First-principles data

monoclinic AlTe in C2/m
functional: PET-MAD-S 1.6+D3(BJ) (machine-learned potential)
average volume per atom: 31.6 Å³/atom

fluorite-type PtSn$_{2}$, biaxial ε$_{∥}$ = -1.2%, (110) plane
functional: r²SCAN
remark: without LO-TO splitting
highest phonon wavenumber at q = 0 (without LO–TO splitting): 149 cm^-1

Ba2SrIn in P4mm
functional: PBEsol
electrical resistivity at 300 K: 84.0 μΩ·cm

tetragonal Mg$_{3}$Cu$_{2}$In in P4/mmm
functional: r²SCAN
wavenumber of the lowest-lying optical phonon at the Brillouin zone centre (negative if imaginary): 60.39 cm^-1